| Formula | Space group | Case | Functional | Result |
|---|---|---|---|---|
| InGa$_2$Sb$_3$ | Cmc2$_1$ | - | DFT (LDA) | volume 29.7 Å³ per atom |
| CaPd$_7$ | Fm$\bar{3}$m | neutral vacancy on the palladium sublattice (next to 2 Ca and 10 Pd), 32-atom cell | optB88-vdW | density of states within about 0.4 eV of the Fermi level 1.138 states/eV per atom |